Sr$_{2}$NbO$_{4}$ (I4/mmm) / HSEsol / computed bandgap: 0.00 eV
In$_{2}$Ga$_{3}$P$_{3}$Se$_{3}$ (Pmm2), on the lattice of In2Ga3P3S3 / hybrid DFT (HSE06) / computed bandgap: 1.50 eV